{"formula": "CoAg₂Al₂", "sg": "No. 107", "case": "(100) facet, 11.8 Å film", "xc": "PBEsol", "density of states within about 0.2 eV of the Fermi level [states/eV per atom]": 0.481, "spin polarisation near the Fermi level [%]": -9.54, "largest spin moment on one atom [μB]": 1.053}
{"formula": "Ba₂AlTaO₆ (barium aluminum tantalate)", "sg": "No. 225", "case": "neutral Ta-on-Al antisite defect, 40-atom cell", "xc": "r2SCANh", "calculated widest gap near the Fermi level [eV]": 3.657, "calculated gap between filled and empty levels [eV]": 0.000}
{"formula": "PdNi2Sn", "sg": "P4/mmm", "case": "Zn substituting for Pd, 1 in 8", "xc": "HSE06", "remark": "doubtful: it includes the strain energy of another functional's geometry", "substitution energy [eV]": 0.21}
{"formula": "SrNbNO₂", "sg": "No. 108", "case": "(100) facet, 8.3 Å film", "xc": "r2SCAN", "surface energy [J/m²]": 1.30}
{"formula": "Cd₃Zn₆Se₃AsTe₅", "sg": "No. 8", "case": "far pair", "xc": "CHGNet 0.3.0 (machine-learned potential)", "interaction energy of the pair (negative for attraction) [eV]": 0.024}
{"formula": "HfSiSe₄", "sg": "No. 88", "xc": "WC", "density of states within about 0.4 eV of the Fermi level [states/eV per atom]": 0.156}
{"formula": "Ga6P5Sb", "sg": "P3m1", "case": "Zn substituting for Ga (site 3 of 6), 1 in 18", "xc": "r2SCAN+D4", "substitution energy [eV]": 0.35}
{"formula": "La₃CrAl₃Ge₂", "sg": "No. 157", "case": "neutral Cr-on-Al antisite defect, 27-atom cell, from the pure elements", "xc": "SevenNet-0 (machine-learned potential)", "formation energy [eV]": 1.04}